Computed values

We ran r²SCAN on r²SCAN+rVV10 geometries on a Cl atom (in Cl4HMo; bonded to Mo; 5.1 Å above the adsorbate-free surface's top heavy atom) of reacted MoOCl4 (split into Cl4Mo (on H) and O (on Si)) on Si(100)-(2×1), with one H on each dimer atom (coverage 0.85 per nm²) (remark: other products may be lower) and found that its Bader charge of Cl (ground state) is -0.47 e.
We ran r²SCAN on an O atom (neighbours Zn at 1.94 Å (which has 4 O), Ga at 1.98 Å (6 O), Zn at 2.07 Å (5 O), Ga at 2.11 Å (5 O); 2.52 Å from the defect) at interstitial H (charge -1; as H on metal; nearest metals Ga at 1.6 Å, Zn at 2.1 Å, Ga at 2.9 Å, Zn at 3.0 Å and Zn at 3.3 Å) in amorphous Ga-Zn oxide (Ga:Zn = 1:1) (remark: such values missed their lab check; a learned potential made the glass; usually not the lowest form at this charge) and found that its quadrupole coupling C_Q of ¹⁷O is 2.57 MHz and its field-gradient asymmetry η is 0.31.
We ran GGA-PBEsol on B1 MgO with 1 of its Mg atoms replaced by Hf and 1 Mg site left vacant, in 16 formula units (lowest arrangement found, stress-free, space group I4/mmm, pseudocubic axes a ≤ b ≤ c) (remark: not checked against measurements) and found that its lattice constant a is 4.233 Å, its lattice constant b is 4.233 Å, its lattice constant c is 4.273 Å and its volume per formula unit is 19.14 Å³.
When the reaction MoO2(acac)2* + H* → MoO2(acac)* + Hacac* on Mo(321) (Hacac: acetylacetone (enol), acac: acetylacetonate) is calculated with RPBE//rev-vdW-DF2 (remark: this method puts whole depositions too far uphill), the reaction energy (each species adsorbed separately) is -0.47 eV.
We ran RPBE//rev-vdW-DF2 on the reaction Al(CH3)2(Cp)* → Al(CH3)(Cp)* + CH3* on Al-terminated Ni2Al3(10-11) (remark: an adsorbate's ring lies on the surface, and has nearly left its metal) and found that its activation barrier from the adsorbed reactant is 0.19 eV.
When carbon replacing oxygen next to zirconium replacing hafnium in baddeleyite-type HfO2 (charge -1, spin 1/2, on the O site with 4 Hf at a mean 2.20 Å, about C1 symmetry, nucleus: Hf with 6 O at 2.04 to 2.27 Å and 1 C at 2.27 Å, 2.27 Å from the atom with the most spin) is calculated with PBEsol on HSE06 geometries (remark: this charge is never the stable one; the isotropic part lacks core polarization), the isotropic ¹⁷⁷Hf hyperfine coupling a is 96.9 MHz and the axial ¹⁷⁷Hf hyperfine coupling b (A∥ = a + 2b) is 15.9 MHz.
When dissolved Cd in Os (P63/mmc) is calculated with r²SCAN (remark: this method missed its lab check on differences between solutes), the equilibrium activation energy of diffusion by vacancies, from its most stable site is 5.82 eV.
When the band of the umbrella of CH3 bonded to N (3 modes per cell) at the reacting site after the step SiMe2(NMe2)2 → SiMe2(NMe2)* + NMe2* on clean alpha-Al2O3 (0001) (1.4 nm² cell) is calculated with r²SCAN+rVV10 (remark: such values missed their lab check in r2SCAN+rVV10; other bonds also changed, which the equation doesn't show; the product may have lower forms), the harmonic wavenumber of the band's lowest mode is 1418 cm-1 and the harmonic wavenumber of the band's highest mode is 1453 cm-1.
We ran DD-PBE0 on HSE06 geometries on rhenium replacing gallium in gallium nitride (GaN) (charge +3, spin 1/2, about Cs symmetry, nucleus: N with 1 Re at 1.86 Å and 3 Ga at 2.06 to 2.14 Å, 1.86 Å from the atom with the most spin) (remark: the sign means little, as η is near 1) and found that its quadrupole coupling eQVzz/h of ¹⁴N is -0.49 MHz.
When an isolated slab with 6 metal-atom layers built from bulk P21/c ZrO2 in the (-111) orientation (with 2 H2O taken up on each face, doped with 2 La for Zr and 1 O vacancy per 44 Å² cell, dopants in the second cation layer) is calculated with r²SCAN+rVV10 (remark: not checked against measurements), the mean change on doping in the bond vectors of cation layer 1 (counted from the face near the dopants) is 0.52 Å, the mean change on doping in the bond vectors of cation layer 2 (counted from the face near the dopants) is 0.54 Å, the mean change on doping in the bond vectors of cation layer 3 (counted from the face near the dopants) is 0.18 Å, the mean change on doping in the bond vectors of cation layer 4 (counted from the face near the dopants) is 0.09 Å, the mean change on doping in the bond vectors of cation layer 5 (counted from the face near the dopants) is 0.05 Å and the mean change on doping in the bond vectors of cation layer 6 (counted from the face near the dopants) is 0.03 Å.
We ran r²SCAN+rVV10 on the etch step *RuO2 + *Cl → RuO2Cl(g) (the Ru is an adatom, and takes Cl from the terrace) on Cl-covered Ru(10-10) (6.5 Cl atoms per nm² on the terrace) (0.92 nm² cell) (remark: r2SCAN+rVV10's magnetism here may be an artefact) and found that its Ru-Cl distance at the transition state (a bond that the reaction forms) is 2.36 Å, its Ru-Cl distance at the transition state (a bond that the reaction breaks, shorter of two) is 3.21 Å, its Ru-Cl distance at the transition state (a bond that the reaction breaks, longer of two) is 4.49 Å and its lower bound on the transition state's imaginary frequency is 82 cm-1.
We ran r²SCAN on HSE06 geometries on boron replacing carbon next to a hydrogen interstitial in 3C-SiC (F-43m) (3C polytype, charge +1, spin 1/2, about C2v symmetry, nucleus: C with 4 Si at 1.88 to 1.89 Å, 6.16 Å from the atom with the most spin, mean of 2 alike) (remark: probably depends on the cell's size; in a test radical the isotropic part was over 25% off the all-electron value) and found that its isotropic ¹³C hyperfine coupling a is 4.12 MHz and its axial ¹³C hyperfine coupling b (A∥ = a + 2b) is 2.55 MHz.
We ran r²SCAN on a Zn atom (bonded to 5 O; 3.30 Å from the defect) at an O vacancy (charge 0; the missing O was bonded to 3 Ga; nearest metals Ga at 1.2 Å, Ga at 1.7 Å, Ga at 2.6 Å, Ga at 3.1 Å and Ga at 3.1 Å) in amorphous Ga-Zn-O with Ga:Zn = 5:1 (remark: such values missed their lab check; a learned potential made the glass; includes a lasting rearrangement of the glass; the sign means little, as η is near 1) and found that its quadrupole coupling C_Q of ⁶⁷Zn is 12.1 MHz and its field-gradient asymmetry η is 0.91.
When the reaction CH2NC* → CH2* + CN* on Al/Cu-terminated η2-CuAl(001) (axes b < c < a) is calculated with RPBE//rev-vdW-DF2, the activation barrier from the adsorbed reactant is 1.05 eV.
We ran r²SCAN on anatase TiO2 (I41/amd) with a 6.25% Ce fraction on the Ti sublattice (1.8×10²¹ cm⁻³) (periodic array of neutral dopants, at the undoped r2SCAN lattice, site symmetry -42m) (remark: not checked against measurements) and found that its mean nearest-neighbor distance of Ce is 2.150 Å, its shortest nearest-neighbor distance of Ce is 2.108 Å, its longest nearest-neighbor distance of Ce is 2.233 Å, its displacement of Ce from the lattice site is 0.00 Å and its mean nearest-neighbor distance of the replaced atom in the undoped host is 1.951 Å.
We ran r²SCAN on HSE06 geometries on manganese replacing boron in BN (F-43m) (charge +1, spin 1/2, about D2d symmetry, nucleus: B with 4 N at 1.56 to 1.57 Å, 3.62 Å from the atom with the most spin, mean of 4 alike) (remark: in a test radical the isotropic part was over 25% off the all-electron value) and found that its isotropic ¹¹B hyperfine coupling a is 0.16 MHz and its axial ¹¹B hyperfine coupling b (A∥ = a + 2b) is 0.57 MHz.
We ran HSE06 on fluorine replacing oxygen next to scandium replacing zirconium in monoclinic ZrO2 (P2_1/c) (charge +1, spin 1/2, on the O site with 3 Zr at a mean 2.09 Å, about C1 symmetry, nucleus: O with 3 Zr at 2.06 to 2.15 Å, 2.72 Å from the atom with the most spin) and found that its isotropic ¹⁷O hyperfine coupling a is -4.71 MHz, its axial ¹⁷O hyperfine coupling b (A∥ = a + 2b) is -6.64 MHz, its quadrupole coupling eQVzz/h of ¹⁷O is 0.72 MHz, its field-gradient asymmetry η is 0.84, its net spin on the atom (in its Voronoi cell) is 0.037 electrons and its net s spin on the atom (in its PAW sphere) is 0.001 electrons.
We ran r²SCAN on a Ga atom (bonded to 4 O; 3.21 Å from the defect) at an O vacancy (charge 0; the missing O was bonded to 2 In, 1 Ga and 1 Zn; nearest metals Zn at 1.7 Å, Ga at 2.0 Å, In at 2.4 Å, In at 2.6 Å and Ga at 3.2 Å) in amorphous In-Ga-Zn oxide (In:Ga:Zn = 4:1:1) (remark: such values missed their lab check; a learned potential made the glass) and found that its quadrupole coupling C_Q of ⁷¹Ga is 15.5 MHz and its field-gradient asymmetry η is 0.32.
We ran r²SCAN on HSE06 geometries on tin replacing silicon next to a sodium interstitial in quartz (SiO2) (P3_221) (charge 0, spin 1/2, about C1 symmetry, nucleus: O with 1 Si at 1.60 Å, 1 Sn at 2.05 Å and 1 Na at 2.42 Å, 2.05 Å from the atom with the most spin) and found that its quadrupole coupling eQVzz/h of ¹⁷O is 3.92 MHz and its net spin on the atom (in its Voronoi cell) is 0.168 electrons.
When an ordered monolayer of the phosphonic acid C6H2F5O3P (R-PO(OH)2 → RPO3H* + H*, R = pentafluorophenyl, H* on a surface anion) on bare monoclinic WO3(001) (1.84 molecules per nm², 1 per cell) is calculated with optB88-vdW on rev-vdW-DF2 geometries (remark: not checked against measurements; protons moved, so the layer isn't quite the equation's product), the reaction energy per molecule (from the uncoated surface and the gas, negative if favourable) is -2.42 eV.
When the fourth transition state in the aqueous oxidation of the Ge-Si bond of Ge(OH)F2-SiH3 (a cluster model of SiGe) by H2O2 (3 further explicit waters, etchant at 1 mol/L, multistep oxidation; at this point: 2 H transfers) is calculated with B3LYP-D4/C-PCM, the Ge-Si distance (bond to the leaving group) is 5.326 Å and the magnitude of the imaginary frequency is 452 cm-1.
When a surface Ge atom (bonded to 2 Ge, and to C of the adsorbate; 0.6 Å below the adsorbate-free surface's top heavy atom) beside reacted CH2 (inserted into a surface Ge-Ge bond) on bare Ge(100), with buckled dimers (p(2×2)) (coverage 0.78 per nm²) is calculated with r²SCAN on r²SCAN+rVV10 geometries (remark: other products may be lower; less sure, as electrons probably drifted into a level that the hole pulls down), the Bader charge of Ge (with the core hole, counting its charge) is 0.17 e.
We ran r²SCAN on an O atom (bonded to 2 In and 2 Zn; 2.63 Å from the defect) at an O vacancy with one H 2.3 Å away (charge -1; as H on metal; the missing O was bonded to 2 In and 1 Zn; the metals nearest to the vacant site are In at 1.6 Å, In at 1.8 Å, Zn at 2.3 Å, Zn at 2.8 Å and Zn at 3.3 Å) in amorphous In-Ga-Zn oxide (In:Ga:Zn = 2:1:2) (remark: not checked against measurements; a learned potential made the glass; metals trap two of the electrons, and in HSE06 such forms are almost never as stable as charge +1; without the cell's charged background, about 0.2 eV higher per unit of positive charge; with the core hole its sign may differ) and found that its initial-state O 1s binding-energy shift (relative to its element's mean in the defect-free film) is 0.01 eV and its initial-state O 1s binding-energy shift (relative to the same atom without the defect) is 0.17 eV.
We ran RPBE on r²SCAN geometries on Cu migration by the vacancy mechanism in RhAl (Pm-3m) (on Al's site, paired with a vacancy of Al) (remark: not checked against measurements) and found that its solute-vacancy binding energy (positive if they attract) is -0.14 eV.
We ran GGA-PBEsol on randomly placed Ag atoms on W sites in W (Im-3m) (3.0 per 100 lattice sites) and found that its density of states at the Fermi level is 0.48 states/(eV atom).
When the product-side complex along the gas-phase abstraction path from TaCl5 + GeH3 to TaCl4 + GeH3Cl (doublet) is calculated with ωB97M-V//ωB97X-D3(BJ) (remark: not checked against measurements; strong spin-orbit coupling is left out), the enthalpy at 298 K relative to the separated reactants is -98.0 kJ/mol.
When an O atom (bonded to 1 In and 2 Ga; 3.89 Å from the defect) at an O vacancy (charge 0; the missing O was bonded to 1 In and 2 Ga; nearest metals Ga at 1.5 Å, In at 1.8 Å, Ga at 2.3 Å, Ga at 3.2 Å and Ga at 3.4 Å) in amorphous In-Ga-O with In:Ga = 1:5 is calculated with LAK on r²SCAN geometries (remark: such values missed their lab check; a learned potential made the glass; the sign means little, as η is near 1), the quadrupole coupling C_Q of ¹⁷O is -4.73 MHz.
We ran PBEsol ΔSCF on r²SCAN+rVV10 geometries on a surface Cl atom (bonded to Si; 1.2 Å below the adsorbate-free surface's top heavy atom) beside intact adsorbed pyridine on (2×1)-reconstructed Si0.5Ge0.5(100) with each dimer atom capped by a single Cl (coverage 0.82 per nm²) (remark: one random arrangement of the alloy; a bond of the surface opens) and found that its core-level Cl 2p3/2 binding energy (from the vacuum level of the adsorbate-free surface, calibrated to one measured line) is 203.54 eV.
We ran DD-RSH-CAM on a manganese interstitial in magnesium zinc selenide (MgZnSe2) (P-4m2) (an ordered alloy) (remark: a lower state may be missing; this method missed its lab check on levels) and found that its zero phonon line (hole capture at charge +1) is 3.01 eV, its relaxation energy (hole capture at charge +1) is 1.08 eV, its mean phonon energy (hole capture at charge +1) is 20 meV, its lower bound on the Huang Rhys factor (hole capture at charge +1) is 53.9, its classical barrier to nonradiative capture (hole capture at charge +1) is 0.87 eV and its emission peak if radiative (hole capture at charge +1) is 1.93 eV.
We ran ωB97X-D3(BJ) on gaseous Si(OMe)3(dmp) (name: (3-dimethylaminopropyl)trimethoxysilane) and found that its zero-point energy is 8.148 eV.
When Ni on Al's site in wurtzite AlN (P63mc) (charge -2, 1 unpaired electron) is calculated with GGA-PBEsol (remark: sensitive to a small gap between the defect's levels), the on-site force constant of Ni (softest direction) is 2.7 eV/Å², the on-site force constant of Ni (intermediate direction) is 7.1 eV/Å² and the on-site force constant of Ni (stiffest direction) is 10.5 eV/Å².
When germanium replacing yttrium next to a hydrogen interstitial in cubic Y2O3 (charge +2, C1 symmetry, local vibrational mode: the highest of 3 found about its light atoms, mainly a stretch of O-H) is calculated with RPBE at r²SCAN's lattice (remark: rough, as the stretch pulls hard on its neighbours), the harmonic wavenumber is 3205 cm-1.